Simulation summary

the first intermediate in the aqueous cleavage of the Al-Sb bond of Al(OH)2(H2O)-SbH2 (a cluster model of AlSb) by H3PO4 (3 further explicit waters, etchant at 1 mol/L, a path on which the metal first binds the new group; at this point: with the bond whole and a new group other than water on the metal) was studied in B3LYP-D4/C-PCM, where its Al-Sb distance (bond to the leaving group) equals 2.693 Å. Within B3LYP-D4/C-PCM, the second intermediate in the aqueous cleavage of the Al-Sb bond of Al(OH)2(H2O)-SbH2 (a cluster model of AlSb) by HCl (3 further explicit waters, etchant at 1 mol/L, its parts already together, a path on which the metal first binds the new group; at this point: with the bond broken and a new group other than water on the metal) is found to have a Al-Sb distance (bond to the leaving group) of 4.253 Å, a Al-Cl distance (new bond) of 2.143 Å and an angle between the new bond and the bond to the leaving group of 93 degrees. Within B3LYP-D4/C-PCM, the second transition state in the aqueous cleavage of the Al-Sb bond of Al(OH)2(H2O)-SbH2 (a cluster model of AlSb) by water (3 further explicit waters, in pure water, hydrolysis; at this point: H transfer) is found to have a Al-Sb distance (bond to the leaving group) of 4.292 Å and a magnitude of the imaginary frequency of 1284 cm-1. the intermediate in the aqueous cleavage of the Al-Sb bond of Al(OH)2(H2O)-SbH2 (a cluster model of AlSb) by acid hydrolysis with H3O⁺ (3 further explicit waters, etchant at 1 mol/L, hydrolysis; at this point: with the bond broken and no new group other than water on the metal) was studied in B3LYP-D4/C-PCM, where its Al-Sb distance (bond to the leaving group) equals 4.545 Å. Within B3LYP-D4/C-PCM, the second intermediate in the aqueous oxidation of the Al-Sb bond of Al(OH)2(H2O)-SbH2 (a cluster model of AlSb) by H2O2 (3 further explicit waters, etchant at 1 mol/L, multistep oxidation; at this point: with the bond whole and a new group other than water on the metal) is found to have a Al-Sb distance (bond to the leaving group) of 2.664 Å.